formula; symmetry; system; experiment; theory; remark; net magnetic moment [μB/atom]
MnTe4Ti; P-3m1; -; -; vdW-DF-C09; -; 0.50
AlCa2CoO6; C2/m; -; -; DFT-HSE06; -; 0.20
Fe3Mn8Nb; P3m1; keeping the NbMn8Ru3 lattice; -; DFT-r2SCAN; doubtful; 1.51
LaCeMn2Al6; Fm-3m; -; -; WC; -; 0.00
CoNiPt2; P-6m2; -; -; DFT-HSE06; -; 1.00
cubic Laves phase Ir2U; -; -; -; DFT-r2SCAN; -; 0.69
Au4V; C2/m; [010], [100] shear strain component = +2.4%; unstrained Au4V (I4/m): saturation moment per atom = 0.2 μB (approximate, one of several experimental values); DFT-r2SCAN; -; 0.00
Cd5CrNi2O8; P4/mmm; -; -; DFT-r2SCAN; -; 0.41
Ba2FeO6Pb; Fm-3m; -; -; DFT-PBEsol; not the ground state; 0.34
CuMn3Pt4; P4/mmm; -; -; DFT-HSE06; "not the ground state; doubtful: it relaxed to a cell whose proportions differ from the given one's by over 8%"; 1.77
AlMn; P4/mmm; uniaxial strain ε = -2.25% along [001]; -; DFT (LDA); -; 1.00
Fe5Ga3; Cmmm; -; -; rMS-RPBEl; -; 1.27
LaO6Rh2; P-31m; -; -; WC; -; 0.30
Mg3MnO4; Pmmm; -1.6% (010) biaxial strain; -; DFT-PBEsol; -; 0.00
Co5Pd4; I4/mmm; in the ferromagnetic phase; -; DFT (LDA); -; 1.12
LaMnGe; P4/nmm; +1% uniaxial strain along [001]; -; BEEF-vdW; -; 0.63
AgCl6NiRh; P-31m; -; -; rev-vdW-DF2; -; 0.22
IrSi4O10; P4/ncc; -; -; DD-r2SCANH; -; 0.20
Ca2O6RuSc; C2/m; -; -; DFT-HSE06; -; 0.30
MnS2; Fd-3m; keeping the TiS2 lattice; -; MS-PBEl; -; 1.00
In3NdZn; I4mm; -; -; DFT-r2SCAN; -; 0.70
CoCu3Pt4; P4/mmm; -; -; N12; -; 0.31
S5SeV3; P3m1; -; -; optB86b-vdW+SOC; -; 0.26
SSiU; P4/nmm; +1.6% (001) biaxial strain; -; TM; -; 0.60
CoMo6Nb2; C2/m; -; -; DFT-PBEsol; -; 0.19
S4Te2VW2; P3m1; -; -; optB88-vdW; -; 0.09
Ca2ClFeO3; P4/nmm; +1% (001) biaxial strain; -; DFT-r2SCAN; -; 0.68
EuLi4P3; P4/mmm; -; -; PBEsol+SOC; -; 0.81
Zr2FeN; P63/mmc; -; -; DFT-r2SCAN; -; 0.31
CdMnS2; Cm; -; -; DFT-PBEsol; -; 0.00
Fe5MnPt6; Immm; -; -; DFT-r2SCAN; not the ground state; 1.88
double perovskite CoFeLa2O6; R-3; -; -; SOGGA; -; 0.50